Computed values

With r2SCAN, we obtain for La₂Mg intermetallic (#139) a density of states at the Fermi level of 0.69 per eV per atom. Calculations on Rb₂Sn₂BiP (rubidium tin bismuth phosphide) (#156) with r2SCAN+rVV10 yield a density of states at the Fermi level of 0.033 per eV per atom. With r2SCAN, we obtain for MgCrTiS₄ (magnesium chromium titanium sulfide) (#74) a density of states at the Fermi level of 0.18 per eV per atom. Calculations on NdIr5 (P6/mmm) with r2SCAN yield a density of states at the Fermi level of 1.22 per eV per atom.